ωB97M-V//ωB97X-D3(BJ) predicts that gaseous Pt(CO)2(NCMe) (name: (acetonitrile)dicarbonylplatinum) has a Pt 5d character of the vertically ionized orbital of 38 %, a N 2p character of the vertically ionized orbital of 23 %, a C 2p character of the vertically ionized orbital of 13 % and an RMS radius of the vertically ionized orbital of 1.8 angstrom.